Relaxed structures from a DFT study of interstitial Zn at the Ga core of the 30° Shockley partial in GaSb (F-43m)

They can include metastable forms and reference structures, such as a clean host or a free molecule. Learned potentials proposed many of the starting structures, and made any amorphous part.

The defect in the dipole's cell (Ga288Sb288Zn), relaxed in r2SCAN:
577
Lattice="23.1983 -21.2788 1.0439 21.9976 21.2788 -0.9209 0 0 17.3492" pbc="T T T"
Sb 13.515 10.184 -0.39
Ga 31.076 11.063 -0.316
Sb 18.604 6.639 -0.2
Sb 26.128 6.625 -0.168
Ga 21.114 7.514 -0.166
Ga 28.622 7.507 -0.229
Sb 21.085 10.168 -0.178
Sb 28.591 10.157 -0.231
Ga 23.592 11.049 -0.173
Ga 16.041 11.061 -0.248
Sb 16.066 13.725 -0.213
Ga 26.092 14.589 -0.165
Ga 18.67 3.987 -0.129
Sb 23.592 13.704 -0.133
Ga 18.591 14.601 -0.144
Sb 26.12 17.244 -0.085
Ga 23.828 0.433 0.046
Sb 18.653 17.256 -0.049
Ga 21.175 18.157 -0.026
Sb 14.018 -0.48 0.147
Ga 16.46 0.452 0.056
Ga 14.036 -3.143 0.302
Ga 29.058 -3.097 0.256
Sb 34.221 -3.891 0.42
Ga 11.609 -6.826 0.499
Ga 34.204 -6.572 0.531
Sb 11.627 -4.213 0.507
Sb 9.079 -7.584 0.638
Ga 6.607 -3.13 0.772
Ga 36.76 -3.043 0.911
Sb 6.653 -0.452 0.934
Ga 4.218 0.481 1.047
Sb 44.594 -0.456 1.183
Ga 42.11 0.43 1.284
Sb 4.565 3.123 1.305
Sb 37.012 -0.438 1.419
Ga 7.119 3.99 1.373
Sb 7.178 6.651 1.476
Ga 37.349 4.071 1.637
Sb 37.355 6.706 1.649
Ga 9.714 7.502 1.689
Sb 12.359 3.047 1.829
Sb 34.849 3.244 1.781
Ga 32.362 7.564 1.797
Sb 32.342 10.204 1.826
Ga 12.254 11.101 1.75
Ga 14.865 3.979 1.945
Sb 14.81 6.639 1.859
Sb 29.886 6.64 1.931
Sb 17.31 10.179 1.932
Ga 27.34 11.038 1.948
Sb 10.369 -0.673 2.003
Ga 29.938 3.987 1.985
Sb 22.373 6.626 2.012
Ga 17.328 7.521 1.953
Ga 24.874 7.506 2.001
Sb 24.841 10.159 1.991
Ga 19.827 11.056 1.988
Sb 19.839 13.713 2.027
Sb 27.331 13.689 1.983
Ga 22.35 14.599 2.046
Sb 32.506 -0.449 2.082
Sb 19.94 3.093 2.063
Sb 27.458 3.089 2.058
Ga 22.442 3.973 2.073
Sb 22.4 17.255 2.134
Ga 24.906 18.152 2.111
Sb 25.128 -0.454 2.208
Ga 20.095 0.445 2.238
Ga 27.618 0.436 2.164
Sb 17.608 -0.448 2.285
Ga 12.736 0.44 2.26
Sb 20.255 -18.174 2.395
Ga 22.754 -17.269 2.351
Sb 22.83 -14.612 2.43
Ga 25.339 -13.726 2.44
Ga 22.829 -6.639 2.437
Sb 22.768 -3.985 2.367
Ga 17.753 -3.101 2.393
Ga 25.27 -3.105 2.37
Ga 34.831 0.687 2.397
Ga 17.851 -13.703 2.494
Sb 17.853 -11.054 2.518
Sb 25.366 -11.067 2.471
Ga 20.351 -10.173 2.471
Ga 27.88 -10.188 2.516
Sb 20.328 -7.52 2.453
Sb 27.873 -7.528 2.489
Ga 15.314 -6.66 2.534
Sb 15.272 -4.005 2.48
Sb 30.345 -3.981 2.469
Ga 32.857 -3.066 2.515
Ga 30.389 -6.642 2.57
Ga 10.336 -3.262 2.613
Sb 32.94 -11.096 2.682
Ga 12.85 -10.217 2.659
Sb 12.834 -7.576 2.692
Sb 35.478 -7.498 2.736
Ga 7.825 -6.713 2.824
Sb 7.841 -4.071 2.885
Ga 38.007 -6.628 2.988
Ga 8.113 0.454 2.993
Sb 38.058 -3.968 3.073
Ga 40.617 -3.094 3.169
Sb 3.054 -0.458 3.218
Ga 0.58 0.452 3.284
Sb 40.828 -0.453 3.406
Zn 38.396 0.428 3.519
Sb 8.431 3.07 3.528
Sb 38.536 3.073 3.739
Ga 36.119 7.562 3.843
Ga 10.997 3.886 3.921
Ga 33.614 4.152 3.938
Sb 10.993 6.577 3.89
Sb 13.516 10.183 3.947
Sb 33.599 6.766 3.976
Ga 13.513 7.504 4.002
Ga 31.092 11.058 4.017
Sb 31.194 3.106 4.145
Sb 18.597 6.632 4.138
Ga 28.631 7.519 4.106
Sb 28.597 10.169 4.106
Ga 16.039 11.065 4.088
Sb 16.06 13.73 4.119
Sb 16.149 3.093 4.158
Ga 18.664 3.977 4.211
Ga 26.2 3.973 4.222
Sb 26.138 6.627 4.166
Ga 21.109 7.511 4.172
Sb 21.086 10.167 4.157
Ga 23.593 11.051 4.164
Sb 23.603 13.708 4.2
Ga 18.585 14.6 4.2
Ga 26.107 14.596 4.17
Sb 26.156 17.255 4.247
Ga 31.28 0.436 4.25
Sb 23.71 3.088 4.251
Sb 18.639 17.255 4.288
Ga 21.157 18.154 4.317
Sb 28.815 -0.456 4.387
Sb 21.39 -0.449 4.393
Ga 16.292 0.448 4.424
Ga 23.874 0.438 4.368
Sb 23.995 -18.162 4.51
Ga 26.515 -17.261 4.525
Ga 21.507 -3.101 4.526
Sb 13.792 -0.474 4.542
Ga 18.997 -17.258 4.572
Sb 19.086 -14.605 4.644
Sb 26.592 -14.605 4.612
Ga 21.583 -13.717 4.606
Sb 21.6 -11.061 4.637
Ga 24.105 -10.179 4.635
Sb 24.088 -7.524 4.616
Ga 19.075 -6.643 4.624
Ga 26.598 -6.648 4.643
Sb 19.016 -3.991 4.559
Sb 26.541 -3.993 4.563
Ga 14.009 -3.124 4.643
Ga 29.049 -3.102 4.603
Ga 29.115 -13.725 4.678
Sb 29.153 -11.061 4.7
Ga 16.605 -10.181 4.699
Sb 16.582 -7.532 4.688
Sb 14.118 -11.084 4.794
Ga 31.678 -10.179 4.823
Sb 31.693 -7.502 4.765
Ga 11.546 -6.65 4.846
Sb 34.238 -3.881 4.76
Ga 34.214 -6.568 4.863
Sb 11.522 -3.979 4.86
Ga 34.892 0.729 4.895
Sb 9.072 -7.573 4.976
Ga 6.668 -3.143 5.102
Sb 6.918 -0.476 5.209
Ga 36.795 -3.055 5.256
Ga 4.418 0.453 5.336
Sb 44.521 -0.459 5.554
Ga 42.041 0.436 5.591
Sb 4.593 3.111 5.63
Sb 37.141 -0.434 5.715
Ga 7.135 3.982 5.691
Sb 7.189 6.647 5.801
Ga 37.369 4.073 5.894
Sb 37.359 6.706 5.999
Ga 9.721 7.502 6.019
Sb 34.878 3.212 6.066
Ga 12.255 11.103 6.086
Sb 12.32 3.028 6.185
Sb 14.797 6.622 6.202
Ga 32.352 7.575 6.171
Sb 32.34 10.211 6.179
Ga 14.845 3.955 6.29
Ga 29.93 3.989 6.304
Sb 22.375 6.627 6.346
Sb 29.878 6.642 6.271
Ga 17.319 7.51 6.29
Ga 24.875 7.505 6.334
Sb 17.307 10.17 6.265
Sb 24.84 10.157 6.327
Ga 19.826 11.048 6.324
Ga 27.338 11.034 6.287
Sb 27.325 13.684 6.327
Sb 32.72 -0.372 6.401
Sb 19.946 3.094 6.398
Sb 27.45 3.09 6.4
Ga 22.445 3.974 6.409
Sb 19.845 13.705 6.359
Ga 22.355 14.596 6.378
Ga 24.918 18.158 6.435
Ga 20.121 0.445 6.534
Ga 27.57 0.437 6.541
Sb 22.411 17.253 6.459
Sb 17.642 -0.453 6.556
Sb 25.093 -0.457 6.57
Sb 20.242 -18.172 6.713
Ga 22.746 -17.267 6.689
Sb 22.763 -3.988 6.71
Ga 17.755 -3.105 6.716
Ga 25.264 -3.108 6.712
Sb 22.825 -14.609 6.767
Ga 17.855 -13.703 6.826
Ga 25.335 -13.716 6.779
Sb 25.368 -11.058 6.808
Ga 20.351 -10.174 6.812
Sb 20.324 -7.521 6.798
Sb 27.886 -7.514 6.827
Ga 22.825 -6.642 6.779
Sb 15.275 -4.01 6.799
Sb 30.374 -3.952 6.806
Ga 12.567 0.423 6.761
Sb 17.853 -11.054 6.861
Ga 27.885 -10.177 6.857
Ga 15.32 -6.663 6.859
Ga 30.406 -6.621 6.906
Ga 32.895 -3.022 6.851
Sb 32.942 -11.096 7.018
Ga 12.85 -10.222 6.961
Sb 12.838 -7.582 6.957
Sb 35.474 -7.496 7.075
Ga 10.306 -3.257 7.139
Ga 7.818 -6.724 7.169
Ga 38.007 -6.646 7.33
Sb 7.817 -4.085 7.259
Sb 38.05 -3.982 7.429
Ga 40.598 -3.119 7.514
Sb 3.112 -0.451 7.481
Ga 7.939 0.48 7.498
Ga 0.636 0.456 7.562
Sb 10.29 -0.665 7.751
Sb 40.797 -0.457 7.776
Ga 35.123 0.727 7.794
Sb 8.392 3.092 7.884
Ga 38.315 0.463 7.976
Sb 38.501 3.136 8.079
Sb 10.983 6.584 8.232
Ga 36.114 7.576 8.185
Ga 10.975 3.898 8.27
Ga 33.622 4.039 8.304
Sb 33.623 6.689 8.302
Ga 13.508 7.505 8.339
Sb 13.516 10.183 8.283
Ga 28.621 7.506 8.449
Sb 28.591 10.157 8.445
Ga 16.043 11.056 8.423
Ga 31.074 11.064 8.357
Sb 16.168 3.09 8.493
Sb 31.167 3.117 8.48
Ga 18.67 3.986 8.545
Sb 18.604 6.639 8.474
Sb 26.127 6.625 8.506
Ga 21.114 7.514 8.509
Sb 21.086 10.168 8.496
Ga 23.592 11.048 8.501
Sb 16.071 13.719 8.454
Sb 23.592 13.704 8.54
Ga 18.595 14.595 8.53
Ga 26.092 14.589 8.509
Ga 31.36 0.47 8.558
Sb 23.705 3.085 8.592
Ga 26.196 3.973 8.565
Sb 26.12 17.244 8.589
Sb 18.66 17.253 8.62
Ga 21.182 18.155 8.647
Sb 28.881 -0.454 8.693
Sb 21.337 -0.449 8.742
Ga 23.826 0.433 8.72
Ga 16.46 0.452 8.729
Sb 24.008 -18.16 8.835
Ga 26.528 -17.263 8.849
Sb 14.018 -0.48 8.821
Ga 19.019 -17.279 8.907
Sb 26.599 -14.606 8.939
Ga 21.577 -13.727 8.945
Sb 19.001 -3.986 8.899
Sb 26.547 -3.99 8.899
Ga 21.494 -3.101 8.864
Ga 29.057 -3.103 8.938
Sb 19.075 -14.618 8.982
Ga 29.125 -13.734 9.008
Sb 21.599 -11.069 8.975
Sb 29.157 -11.066 9.035
Ga 16.594 -10.181 9.038
Ga 24.105 -10.183 8.974
Sb 16.566 -7.53 9.03
Sb 24.092 -7.526 8.953
Ga 19.06 -6.64 8.964
Ga 26.602 -6.646 8.979
Ga 14.036 -3.143 8.977
Sb 14.095 -11.056 9.135
Sb 31.693 -7.5 9.105
Sb 34.233 -3.874 9.108
Ga 31.68 -10.179 9.158
Ga 11.609 -6.826 9.174
Ga 34.213 -6.564 9.204
Sb 11.627 -4.213 9.182
Sb 9.078 -7.583 9.312
Ga 6.607 -3.129 9.446
Ga 36.787 -3.053 9.602
Sb 6.652 -0.452 9.608
Ga 4.217 0.481 9.721
Sb 44.599 -0.457 9.855
Ga 42.122 0.445 9.918
Sb 4.565 3.123 9.978
Ga 7.12 3.99 10.047
Sb 36.992 -0.415 10.15
Sb 7.178 6.652 10.151
Ga 37.324 4.051 10.293
Sb 37.354 6.691 10.333
Ga 9.715 7.502 10.363
Ga 12.255 11.099 10.424
Sb 12.359 3.047 10.503
Sb 34.841 3.2 10.483
Sb 14.81 6.638 10.534
Ga 32.355 7.57 10.476
Sb 32.34 10.208 10.5
Ga 14.865 3.979 10.62
Sb 29.883 6.636 10.607
Ga 17.329 7.519 10.627
Sb 17.311 10.177 10.606
Ga 27.339 11.039 10.622
Sb 10.368 -0.673 10.677
Sb 19.939 3.094 10.738
Sb 27.456 3.09 10.737
Ga 22.441 3.973 10.748
Ga 29.94 3.981 10.678
Sb 22.372 6.626 10.686
Ga 24.872 7.507 10.676
Sb 24.841 10.159 10.666
Ga 19.827 11.054 10.663
Sb 19.841 13.712 10.703
Sb 27.331 13.689 10.657
Ga 22.351 14.597 10.72
Sb 32.543 -0.434 10.786
Ga 27.606 0.437 10.848
Sb 22.402 17.254 10.81
Ga 24.908 18.152 10.786
Sb 25.119 -0.456 10.883
Ga 12.736 0.44 10.934
Ga 20.093 0.445 10.912
Ga 22.765 -17.268 11.02
Sb 22.765 -3.988 11.041
Ga 25.266 -3.107 11.046
Sb 17.607 -0.447 10.959
Sb 20.26 -18.168 11.055
Sb 22.831 -14.612 11.102
Ga 25.341 -13.726 11.113
Sb 25.366 -11.067 11.145
Ga 20.349 -10.178 11.146
Sb 20.326 -7.524 11.128
Ga 22.827 -6.642 11.112
Sb 30.351 -3.979 11.148
Ga 17.752 -3.101 11.067
Ga 17.85 -13.712 11.167
Sb 17.851 -11.061 11.193
Ga 27.881 -10.187 11.191
Sb 27.875 -7.527 11.164
Ga 15.313 -6.659 11.21
Ga 30.391 -6.64 11.246
Sb 15.271 -4.005 11.155
Ga 32.861 -3.055 11.202
Ga 12.848 -10.216 11.337
Ga 10.336 -3.261 11.288
Sb 32.941 -11.096 11.357
Sb 12.833 -7.575 11.368
Sb 35.478 -7.499 11.411
Ga 34.839 0.692 11.386
Ga 7.824 -6.713 11.498
Sb 7.841 -4.07 11.559
Ga 38.014 -6.656 11.658
Sb 38.07 -3.995 11.75
Ga 8.113 0.454 11.667
Ga 40.62 -3.129 11.845
Sb 3.053 -0.458 11.892
Ga 0.579 0.455 11.96
Sb 40.916 -0.477 12.085
Ga 38.461 0.399 12.242
Sb 8.431 3.07 12.202
Sb 38.542 3.091 12.414
Ga 36.113 7.558 12.521
Ga 10.997 3.886 12.595
Ga 33.627 4.159 12.647
Sb 10.993 6.576 12.565
Sb 33.593 6.769 12.646
Sb 13.516 10.181 12.622
Ga 13.514 7.503 12.676
Ga 31.089 11.061 12.692
Sb 16.149 3.093 12.832
Sb 31.207 3.09 12.825
Sb 18.597 6.633 12.814
Sb 26.137 6.627 12.841
Ga 21.109 7.511 12.848
Ga 28.63 7.519 12.782
Sb 21.086 10.167 12.833
Sb 28.596 10.17 12.78
Ga 16.04 11.06 12.763
Ga 23.593 11.051 12.839
Sb 16.062 13.724 12.798
Ga 26.107 14.596 12.845
Sb 23.708 3.088 12.927
Ga 18.663 3.977 12.887
Ga 26.198 3.974 12.9
Sb 23.603 13.708 12.876
Ga 18.586 14.597 12.876
Sb 26.156 17.255 12.923
Ga 23.868 0.438 13.043
Ga 31.282 0.408 12.964
Sb 18.64 17.254 12.977
Ga 21.16 18.152 12.995
Sb 21.386 -0.45 13.067
Sb 28.809 -0.455 13.058
Ga 16.293 0.449 13.099
Sb 23.997 -18.16 13.184
Ga 19.026 -17.271 13.247
Ga 26.518 -17.261 13.199
Sb 19.015 -3.992 13.233
Sb 26.538 -3.996 13.237
Ga 21.505 -3.102 13.2
Sb 13.792 -0.473 13.216
Sb 19.083 -14.614 13.319
Sb 26.593 -14.604 13.286
Ga 21.583 -13.725 13.281
Sb 21.597 -11.067 13.312
Ga 24.103 -10.184 13.31
Sb 24.085 -7.528 13.29
Ga 26.596 -6.651 13.317
Ga 19.074 -6.644 13.299
Ga 14.009 -3.122 13.318
Ga 29.044 -3.101 13.277
Ga 29.116 -13.725 13.352
Sb 29.154 -11.06 13.374
Ga 16.605 -10.183 13.374
Sb 16.581 -7.533 13.363
Sb 31.696 -7.501 13.441
Sb 34.247 -3.878 13.438
Sb 14.118 -11.087 13.468
Ga 31.68 -10.178 13.497
Ga 11.545 -6.647 13.521
Ga 34.218 -6.565 13.54
Sb 11.522 -3.977 13.535
Sb 9.071 -7.571 13.65
Ga 6.668 -3.143 13.777
Ga 36.819 -3.08 13.922
Sb 6.917 -0.476 13.884
Ga 34.898 0.699 13.891
Ga 4.417 0.453 14.011
Sb 44.525 -0.46 14.232
Ga 42.051 0.445 14.322
Sb 4.592 3.111 14.306
Sb 37.185 -0.465 14.387
Ga 7.134 3.981 14.366
Sb 7.189 6.646 14.476
Ga 37.353 4.061 14.604
Sb 34.877 3.208 14.743
Sb 37.365 6.699 14.667
Ga 9.721 7.5 14.694
Ga 32.35 7.578 14.844
Ga 12.254 11.1 14.761
Sb 12.319 3.029 14.86
Sb 14.797 6.622 14.877
Sb 29.878 6.641 14.943
Sb 17.307 10.172 14.944
Sb 32.339 10.214 14.852
Ga 14.845 3.956 14.965
Ga 29.935 3.986 14.972
Sb 22.375 6.627 15.021
Ga 17.318 7.511 14.967
Ga 24.875 7.505 15.009
Sb 24.84 10.158 15.003
Ga 19.825 11.048 14.999
Ga 27.338 11.035 14.962
Sb 19.844 13.705 15.037
Sb 27.325 13.684 15.002
Sb 32.733 -0.386 15.076
Sb 19.945 3.094 15.073
Sb 27.453 3.09 15.073
Ga 22.444 3.974 15.084
Ga 22.354 14.596 15.053
Sb 22.41 17.253 15.139
Ga 24.917 18.158 15.111
Sb 17.642 -0.452 15.231
Sb 25.089 -0.458 15.243
Ga 20.12 0.445 15.21
Ga 27.564 0.436 15.211
Sb 20.249 -18.166 15.403
Ga 22.755 -17.265 15.367
Sb 22.826 -14.609 15.444
Sb 22.762 -3.989 15.384
Ga 17.755 -3.105 15.391
Ga 25.262 -3.109 15.385
Ga 12.568 0.424 15.436
Ga 17.858 -13.706 15.504
Ga 25.335 -13.717 15.454
Sb 17.854 -11.056 15.535
Sb 25.367 -11.06 15.482
Ga 20.351 -10.175 15.487
Ga 27.883 -10.179 15.531
Sb 20.324 -7.522 15.472
Sb 27.883 -7.518 15.5
Ga 15.32 -6.663 15.533
Ga 22.825 -6.643 15.453
Sb 15.275 -4.009 15.474
Sb 30.369 -3.959 15.476
Ga 32.884 -3.023 15.52
Ga 12.848 -10.219 15.633
Sb 12.837 -7.58 15.63
Ga 30.402 -6.625 15.579
Sb 32.941 -11.098 15.692
Sb 35.472 -7.5 15.752
Ga 7.818 -6.724 15.845
Ga 10.306 -3.257 15.814
Sb 7.817 -4.085 15.934
Ga 38.005 -6.652 16.007
Sb 38.048 -3.993 16.11
Ga 40.59 -3.107 16.198
Sb 3.111 -0.451 16.156
Ga 0.636 0.456 16.246
Ga 7.938 0.48 16.172
Sb 10.29 -0.665 16.426
Sb 40.778 -0.446 16.478
Ga 38.283 0.467 16.633
Sb 8.391 3.092 16.559
Sb 38.513 3.132 16.767
Ga 10.974 3.898 16.945
Ga 33.636 4.033 16.946
Sb 10.983 6.584 16.907
Ga 36.109 7.576 16.851
Sb 33.621 6.683 16.969
Ga 13.507 7.506 17.015
Sb 31.177 3.122 17.147
Ga 31.373 0.475 17.198
Sb 16.168 3.09 17.168
Ga 26.197 3.973 17.236
Sb 23.705 3.085 17.266
Sb 21.338 -0.449 17.418
Sb 28.889 -0.448 17.352
Sb 24.007 -18.161 17.516
Ga 26.527 -17.264 17.525
Ga 21.495 -3.1 17.539
Ga 19.02 -17.276 17.598
Sb 26.597 -14.607 17.615
Ga 21.578 -13.724 17.623
Sb 21.601 -11.066 17.65
Ga 24.106 -10.181 17.649
Sb 24.093 -7.524 17.627
Ga 19.061 -6.64 17.638
Sb 19.001 -3.986 17.573
Sb 26.548 -3.987 17.571
Sb 19.078 -14.615 17.661
Ga 29.123 -13.736 17.683
Sb 29.154 -11.07 17.709
Ga 16.594 -10.181 17.711
Sb 16.566 -7.529 17.703
Ga 26.603 -6.644 17.652
Sb 14.094 -11.056 17.803
Ga 31.676 -10.184 17.833
Sb 31.687 -7.507 17.778
